Simulation summary

We ran BEEF-vdW on monoclinic WHfS₄ (C2/m) and found that its DOS near EF (about ±0.2 eV) is 0.530 states/eV per atom.

When tetragonal BiCu₂NdO₂Se₂ (P4mm) is calculated with HSE06 (remark: doubtful), the reciprocal of the direction-averaged inverse hole effective mass is 1.355 m_0.

We ran HSE06 on orthorhombic Mo₆Nb (Fmmm) and found that its calculated bandgap is 0.00 eV.

When orthorhombic carbon dioxide (Pnma) is calculated with r²SCAN+D3(BJ), the calculated minimum direct energy gap is 7.404 eV.

We ran HSE12s on monoclinic ordered InAs₀.₅Sb₀.₅ (Cm) (remark: doubtful: it includes the strain energy of another functional's geometry) and found that its energy relative to the Pmc21 ordering is 10.12 meV/atom.

We ran HSE06 on monoclinic ZnBeSe₂ (Cc) and found that its cell volume per atom is 19.9 Å3/atom.

When trigonal Ga₂In₄Se₅S (P3m1) is calculated with PET-MAD-S 1.6+D3(BJ) (machine-learned potential), the GH is 17.25 GPa, the VRH Young's modulus is 43.70 GPa, the second-order elastic constant C11 is 78.80 GPa, the second-order elastic constant C12 is 24.17 GPa, the second-order elastic constant C13 is 12.56 GPa and the second-order elastic constant C33 is 41.68 GPa.

We ran LDA+SOC on NpRh2Ge2 (I4/mmm) and found that its magnetization M is 0.67 Bohr magnetons per atom.

We ran r²SCAN+D3(BJ) on rhombohedral ordered WS₁.₅Se₀.₅ (R3m) (under biaxial strain of -3.6% in the (0001) plane, other dimensions fixed) and found that its average nearest-neighbour interatomic distance is 2.402 angstrom, its minimum distance from Se to its nearest neighbors is 2.497 angstrom and its distance from selenium to the furthest atom in its first coordination sphere is 2.498 angstrom.

When monoclinic C₂Br₄ (P2₁/c) (at p = 2 GPa) is calculated with rev-vdW-DF2, the conduction-band effective mass is 1.19 m_0.

We ran r²SCAN+D3(BJ) on monoclinic CuCaO₂ (P2₁/m) (at p = 4 GPa) and found that its cell volume per atom is 11.7 Å3/atom.

When rhombohedral technetium hexafluoride (R-3) (at p = 1 GPa) is calculated with LDA, the calculated bandgap is 0.00 eV.